Task: estimate the DFT-PBEsol result for SnTiC$_{2}$ [R$\bar{3}$m] (at the lattice parameters of SnTiN$_{2}$).
Answer: density of states within about 0.2 eV of the Fermi level 0.488 states/eV per atom and mean Fermi velocity 5.023 10⁵ m/s